DFT results

When the reaction SbCl3(g) → SbCl2* + Cl* (dissociative adsorption) at the two atoms of one dimer (bare Si and bare Si) on otherwise H-covered Si(001) with a (2×1) reconstruction (2.36 nm² cell) is calculated with r2SCAN+rVV10, the length of the new Sb-Si bond in the product is 2.62 Å and the length of the new Cl-Si bond in the product is 2.09 Å.